Computed values

Within r2SCAN, trigonal Cd$_{4}$Zn$_{11}$Co$_{2}$SnS$_{18}$ in P3m1, trigonal is found to have a spin-spiral energy gain over the lowest collinear state of 2.1 meV per magnetic atom, a spin-spiral rotation angle per unit length of 620 ° per nm, a modulation period of the spiral spin structure of 6 Å and a spin-spiral turn angle between the closest neighbors that turn, measured from collinear alignment of 60 degrees.
Within r2SCAN+U, monoclinic Cs$_{4}$AgCu$_{4}$ZnHf$_{2}$F$_{24}$ in C2/m, monoclinic is found to have a spin-spiral energy gain over the lowest collinear state of 0.5 meV per magnetic atom.
Within r2SCAN, Pd2MnGa in I4/mmm is found to have a spin-spiral energy gain over the lowest collinear state of 4.8 meV per magnetic atom, a spin-spiral rotation angle per unit length of 205 ° per nm, a modulation period of the spiral spin structure of 18 Å and a spin-spiral turn angle between the closest neighbors that turn, measured from collinear alignment of 73 degrees.
rhombohedral Ta$_{2}$MnFe$_{3}$ in R$\bar{3}$m, rhombohedral was studied in r2SCAN, where its spin-spiral energy gain over the lowest collinear state equals 0.0 meV per magnetic atom, its spin-spiral rotation angle per unit length equals 0 ° per nm and its spin-spiral turn angle between the closest neighbors that turn, measured from collinear alignment equals 0.00 degrees.
Within r2SCAN+U, trigonal MgCoO$_{2}$ in P3m1, trigonal is found to have a spin-spiral energy gain over the lowest collinear state of 3.3 meV per magnetic atom, a spin-spiral rotation angle per unit length of 813 ° per nm, a modulation period of the spiral spin structure of 4 Å and a spin-spiral turn angle between the closest neighbors that turn, measured from collinear alignment of 60 degrees.
Ta2Fe3Co in R-3m was studied in r2SCAN, where its spin-spiral energy gain over the lowest collinear state equals 13.2 meV per magnetic atom, its spin-spiral rotation angle per unit length equals 329 ° per nm, its modulation period of the spiral spin structure equals 11 Å and its spin-spiral turn angle between the closest neighbors that turn, measured from collinear alignment equals 66 degrees.
trigonal Sm$_{2}$NiGeRu$_{2}$O$_{12}$ in P312, trigonal was studied in r2SCAN+rVV10, where its spin-spiral energy gain over the lowest collinear state equals 1.1 meV per magnetic atom, its spin-spiral rotation angle per unit length equals 509 ° per nm, its modulation period of the spiral spin structure equals 7 Å and its spin-spiral turn angle between the closest neighbors that turn, measured from collinear alignment equals 86 degrees.
MnIr2Al4 in R-3m was studied in r2SCAN, where its spin-spiral energy gain over the lowest collinear state equals 0.0 meV per magnetic atom, its spin-spiral rotation angle per unit length equals 0 ° per nm, its spin-spiral turn angle between the closest neighbors that turn, measured from collinear alignment equals 0.00 degrees and its relative reduction in the energy cost of a spin twist due to competing magnetic couplings equals 20 %.